First-principles data

Ca-Ag-Zn compound CaAgZn$_{2}$ (space group R3m, #160) / DFT (LDA) / bulk resistivity × MFP, basal plane 9.153 10⁻¹⁶ Ω m² / c-axis resistivity–mean free path product 13.10 10⁻¹⁶ Ω m²
PbSbNO$_{2}$ (space group Ima2, #46) / mBEEF / formation energy from the elements -0.60 eV per atom